formula, case, functional, remark, result
surface step AlH₃(N(CH₃)₃)* → H* + AlH₂(N(CH₃)₃)* on Cl-precovered Mo(110) (8.0 Cl per nm²), slab cell with a surface area of 1.12 nm², harmonic transition-state theory on r2SCAN+rVV10//rev-vdW-DF2, "the same calculation in rev-vdW-DF2 missed its lab check on clean surfaces' barriers; the layer rearranges into a higher form than its reference, and a lower one may exist; it may split as it lands; the barrier may be too high, as the path starts above the reactants' lowest state; the saddle has no imaginary mode on a rigid slab; may be too fast, as any rise to the separated fragments isn't counted", log10 of the forward rate constant in s⁻¹ (200 °C) 9.1; log10 of the forward rate constant in s⁻¹ (300 °C) 9.8; log10 of the forward rate constant in s⁻¹ (400 °C) 10.2
reaction Ru(dmpd)2* + O* → Ru(CH3C(CH)CHC(CH2)CH3)(dmpd)* + OH* on Ru(0001), "dmpd: 2,4-dimethylpentadienyl", harmonic transition-state theory on r2SCAN+rVV10//rev-vdW-DF2, "the same calculation in rev-vdW-DF2 missed its lab check on barriers; a lower path, on which other bonds change too, may exist; the barrier may be far too high, as the path may not begin at the reactant's lowest pose", "log10 of the forward rate constant in s⁻¹ (200 °C, per site at unit coverages) -3.4; log10 of the forward rate constant in s⁻¹ (300 °C, per site at unit coverages) -0.5; log10 of the forward rate constant in s⁻¹ (400 °C, per site at unit coverages) 1.6"